DFT results

## Hf3NbC2Si2 (P-3m1, No. 164), ordered, space group P-3m1, 17% unlike pairs
DFT (PBEsol) results
D(E) averaged from about 0.4 eV below to about 0.4 eV above EF: 0.391 states/eV per atom
configurational energy (P3m1 ordering taken as zero): 0.209 meV/atom

## Cu2SnBi (P3m1, No. 156)
N12 results
D(E) averaged from about 0.4 eV below to about 0.4 eV above EF: 0.369 states/eV per atom

## Si5Te6 (C2/m)
r²SCAN-L results
D(E) averaged from about 0.4 eV below to about 0.4 eV above EF: 0.411 states/eV per atom

## TaRuCoGa (P-43m, No. 215)
HSE06 hybrid DFT results
D(E) averaged from about 0.4 eV below to about 0.4 eV above EF: 0.204 states/eV per atom
electron spin polarization in an energy window around EF: 93.27 %
maximum local spin moment: 1.493 Bohr magnetons

## RuNi7Si8 (Cm, No. 8)
revTPSS results
D(E) averaged from about 0.4 eV below to about 0.4 eV above EF: 0.282 states/eV per atom

## In6PSb5 (Pmmm, No. 47)
r2SCAN meta-GGA results
D(E) averaged from about 0.4 eV below to about 0.4 eV above EF: 0.495 states/eV per atom

## Ti2Nb2WRu3 (I4mm)
r2SCAN meta-GGA results
D(E) averaged from about 0.4 eV below to about 0.4 eV above EF: 0.528 states/eV per atom
E − E(P4mm order, 17% unlike pairs): -20.15 meV/atom

## HfPdAgAl (P-43m, No. 215)
MVS results
D(E) averaged from about 0.4 eV below to about 0.4 eV above EF: 0.371 states/eV per atom

## Cu2GeTe3 (Cm, No. 8)
HSE06 hybrid DFT results
D(E) averaged from about 0.4 eV below to about 0.4 eV above EF: 0.265 states/eV per atom

## Cu2CoS3 (Pmmn, No. 59), +0.5% uniaxial deformation along [001]
r2SCAN meta-GGA results
D(E) averaged from about 0.4 eV below to about 0.4 eV above EF: 0.587 states/eV per atom

## NbRu5CoAl5 (I-4m2, No. 119), external pressure of 3 GPa
HSE12s results
D(E) averaged from about 0.4 eV below to about 0.4 eV above EF: 0.314 states/eV per atom

## Sr6AgPt (R-3, No. 148)
v2-sregTM results
D(E) averaged from about 0.4 eV below to about 0.4 eV above EF: 0.805 states/eV per atom